Simulation summary

compound & case & method & remark & shortest Ti-Si distance from the solute [Å] & shortest Ti-C distance from the solute [Å] & shortest Ti-W distance from the solute [Å] & net Bader charge of the Ti solute [e] & Hirshfeld magnetic moment of the titanium solute [μ_B] & site volume of the Ti solute from Voronoi tessellation [Å^3] \\
\hline
Ti substituting for W at the coincidence interface of tetragonal WSi2(110) with Si-terminated 3C-SiC(111) & most stable site, one solute atom per 0.71 nm², matched at 4:9 surface cells, rotated by 0.2°, SiC strained by -1.7% and -2.5% & r2SCAN & an idealized interface, with no sites tried inside the SiC & 2.61 & 2.76 & 3.29 & 1.25 & 0.00 & 14.7 \\